Computed values

Within LDA, Re4S2Se5Te (P3m1, trigonal) is found to have a density of states within about 0.4 eV of the Fermi level of 0.667 states/eV per atom. GeSe2 (P-3m1) was studied in PBE+D3(BJ) (remark: doubtful), where its density of states within about 0.4 eV of the Fermi level equals 0.303 states/eV per atom. Within PBE, NbW (P4/mmm, tetragonal) (3/3 SL) is found to have a density of states within about 0.4 eV of the Fermi level of 0.666 states/eV per atom. Within PBEsol, Fe2NiPtB4 (Pm) (2 + 2 superlattice) is found to have a density of states within about 0.4 eV of the Fermi level of 0.450 states/eV per atom, a spin polarisation near the Fermi level of -18.92 % and a largest spin moment on one atom of 0.627 μB. Within PBEsol, Ge3Ni4Si (Pm, monoclinic) is found to have a density of states within about 0.4 eV of the Fermi level of 0.304 states/eV per atom. GePdPtSi (Pm, monoclinic) (1/1 SL) was studied in PW91, where its density of states within about 0.4 eV of the Fermi level equals 0.280 states/eV per atom. Within PBEsol, HfWN2 (P-3m1) is found to have a density of states within about 0.4 eV of the Fermi level of 0.278 states/eV per atom. Within PBEsol, BiLa2 (I4/mmm, tetragonal) is found to have a density of states within about 0.4 eV of the Fermi level of 1.167 states/eV per atom. Within SCAN, Co2Ge2NiPtSi2 (Pmm2, orthorhombic) (1/1 SL) (remark: doubtful) is found to have a density of states within about 0.4 eV of the Fermi level of 0.297 states/eV per atom and a spin polarisation near the Fermi level of -39.09 %. Within PBE, B2CoFe (Amm2, orthorhombic) is found to have a density of states within about 0.4 eV of the Fermi level of 0.629 states/eV per atom, a spin polarisation near the Fermi level of -20.73 % and a largest spin moment on one atom of 0.910 μB. Within PBEsol, HfN6Nb2Ti2Zr (P3m1, trigonal) (1/1 SL) is found to have a density of states within about 0.4 eV of the Fermi level of 0.393 states/eV per atom. Within r2SCAN+rVV10, Ge2S4Se3Sn2Te (P3m1, trigonal) (2/2 SL) is found to have a density of states within about 0.4 eV of the Fermi level of 0.202 states/eV per atom. SnPb (P4/mmm) (1 + 1 superlattice) was studied in PBEsol (remark: doubtful: the k-mesh, or the interpolation on it, may be too coarse), where its density of states within about 0.4 eV of the Fermi level equals 0.483 states/eV per atom. Co6TaV (Cmmm, orthorhombic) (1/1 SL) was studied in PBE, where its density of states within about 0.4 eV of the Fermi level equals 1.140 states/eV per atom, its spin polarisation near the Fermi level equals -30.34 % and its largest spin moment on one atom equals 1.016 μB. Within PBE, Al2Co2TiW (P-4m2, tetragonal) (2/2 SL) is found to have a density of states within about 0.4 eV of the Fermi level of 0.970 states/eV per atom, a spin polarisation near the Fermi level of -3.38 % and a largest spin moment on one atom of 0.312 μB. Within r2SCAN, Co4Mn2SbTi (P4/mmm, tetragonal) (1/1 SL) (remark: doubtful) is found to have a density of states within about 0.4 eV of the Fermi level of 0.223 states/eV per atom, a spin polarisation near the Fermi level of 88.55 % and a largest spin moment on one atom of 3.656 μB.